Computed values

With BEEF-vdW, we obtain for Cu in #12 a density of states within about 0.4 eV of the Fermi level of 0.280 states/eV per atom.